Simulation summary

chromium nitride (I4/mmm, No. 139), titanium-for-chromium substitution, 1-in-16 replacement / HSE06 (remark: doubtful: the moment doesn't fit the electron count, so bands are partly filled on this k-mesh) / calculated widest band gap in the vicinity of the Fermi level 1.070 eV / calculated occupied-unoccupied gap 0.000 eV / total spin moment per cell 3.25 μB / largest on-site spin moment 2.846 μB